{"formula": "ordered In0.25Al0.75Sb0.25As0.75", "sg": "P3m1, trigonal", "case": "(10-10) in-plane biaxial strain of -1.5%", "xc": "DFT-PBEsol", "volume [Å³ per atom]": 25.1}